First-principles data

DFT (PBE) gives 3C-SiC (space group F-43m) (+2% uniaxial strain along [110], other dimensions held) a calculated Eg^dir of 4.349 eV. Measurements on unstrained SiC (3C, F-43m) find a smallest direct gap of 6.0 eV (298 K).

PBE0@PBE predicts that calcium cyanamide (space group R-3m, No. 166) (+1.5% equibiaxial strain in (0001)) has a calculated Eg^dir of 6.294 eV.

DFT (PBEsol) predicts that AlGa2N2P (space group I-4m2, No. 119) (remark: doubtful: the gap is so narrow that the bands may be crossed or inverted) has a calculated Eg^dir of 0.305 eV.

DFT (r2SCAN) gives AlBP2 (space group P-4m2) (on the lattice of GaBP2) a calculated Eg^dir of 1.004 eV.